DFT results

Task: estimate the HSE06 ΔSCF on r2SCAN geometries result for a Zn atom (neighbours O at 1.88, 1.91 and 2.00 Å; nearest metal Zn at 3.10 Å; 2.26 Å from the defect) at an O vacancy (charge +2; the missing O was bonded to 1 Ga and 2 Zn; nearest metals Zn at 2.3 Å, Ga at 2.3 Å, Ga at 3.0 Å, Zn at 3.2 Å and Ga at 3.8 Å) in amorphous InGaZnO4 of low density (5.53 g/cm³) (remark: not checked against measurements; a learned potential made the glass; includes a lasting rearrangement of the glass; without the cell's charged background, about 0.2 eV higher per unit of positive charge).
Answer: Zn 2p core-level shift (CLS) from the mean Zn binding energy in the pristine film 1.08 eV